Simulation summary

We ran DFT (r2SCAN) on La2Ni2ZnGa3 (space group Cmmm) and found that its shear modulus μ is 39.8 GPa, its Young's modulus E is 104 GPa, its Poisson's coefficient ν is 0.30, its ρ is 7.06 g/cm3, its K is 87.7 GPa and its universal elastic anisotropy index is 0.76. We ran DFT (r2SCAN) on YAu2Zn3 (space group P6/mmm) and found that its shear modulus μ is 47.2 GPa, its Young's modulus E is 124 GPa, its Poisson's coefficient ν is 0.32, its ρ is 10.5 g/cm3, its K is 112 GPa and its universal elastic anisotropy index is 0.08. We ran DFT (r2SCAN) on Sr2TiO4 (space group P21/c) and found that its shear modulus μ is 39.2 GPa, its Young's modulus E is 102 GPa, its Poisson's coefficient ν is 0.30, its ρ is 4.40 g/cm3, its K is 84.6 GPa and its universal elastic anisotropy index is 0.44. In experiments on Sr2TiO4 (I4/mmm), the density is 4.7 g/cm³. We ran DFT (r2SCAN) on La₂CoPtGe₄ (space group Amm2) and found that its shear modulus μ is 49.0 GPa, its Young's modulus E is 126 GPa, its Poisson's coefficient ν is 0.28, its ρ is 8.42 g/cm3, its K is 95.6 GPa and its universal elastic anisotropy index is 0.12. We ran DFT (r2SCAN) on ThGa₂ (space group I4₁/amd) and found that its shear modulus μ is 70.6 GPa, its Young's modulus E is 172 GPa, its Poisson's coefficient ν is 0.22, its ρ is 9.27 g/cm3, its K is 102 GPa and its universal elastic anisotropy index is 0.32. We ran DFT (r2SCAN) on TiRhPt (space group P6₃/mmc) and found that its shear modulus μ is 59.9 GPa, its Young's modulus E is 166 GPa, its Poisson's coefficient ν is 0.38, its ρ is 13 g/cm3, its K is 234 GPa and its universal elastic anisotropy index is 1.4. We ran DFT (r2SCAN) on Ti₂FeCoSb₂ (space group P4̄m2) and found that its shear modulus μ is 74.2 GPa, its Young's modulus E is 187 GPa, its Poisson's coefficient ν is 0.26, its ρ is 7.28 g/cm3, its K is 129 GPa and its universal elastic anisotropy index is 0.03. When HfNbMo₆ (space group Amm2) is calculated with DFT (r2SCAN), the shear modulus μ is 91.8 GPa, the Young's modulus E is 243 GPa, the Poisson's coefficient ν is 0.33, the ρ is 10.7 g/cm3, the K is 233 GPa and the universal elastic anisotropy index is 0.45.